Calculated properties

## C2H2 adsorbed on α-cristobalite SiO2(101) with 4.9 single silanols per nm², coverage 0.61 per nm², intact
r2SCAN+rVV10 results
remark: at best metastable, as a reacted form is lower in r2SCAN+rVV10
shortest non-bonded adsorbate H to surface O distance: 2.10 Å
maximum adsorption-induced C–H bond length change: 0.011 Å
largest C-C bond length change upon adsorption: 0.004 Å